formula, space group, system, functional, remark, result
Ca2LaNbO6, "I4/m, No. 87", -, MACE-MPA-0 (machine-learned potential), without LO-TO splitting, maximum zone-center phonon frequency (no LO-TO splitting) 776 cm-1
LiVSeS2, "Cm, No. 8", -, DFT (r2SCAN), -, V/N 23.4 Å³/atom
CaLiAs, "I4/mmm, No. 139", -, PET-OMAD-S (machine-learned potential), -, ΔEf -0.91 eV per atom
NaScTe2, "R-3m, No. 166", -, DFT (r2SCAN), -, effective mass of electrons 0.62 m_e
PoTe3Cl4, "Cm, No. 8", -, DFT (LDA), doubtful: it relaxed to a cell whose proportions differ from the given one's by over 8%, ΔEf -0.49 eV per atom
CsRbKSb, F-43m, -, r2SCANh, -, calculated bandgap 1.84 eV
InGa2AlP4, "P-42m, No. 111", -, DFT (PBEsol), -, static dielectric constant κ 12.6
Lu2Ti2O7, "C2/m, No. 12", [001] axis strained uniaxially by +3%, DFT (PBEsol), -, energy relative to the unstrained structure 4.871 meV per atom; applied uniaxial stress (σ > 0 for tension) 3.777 GPa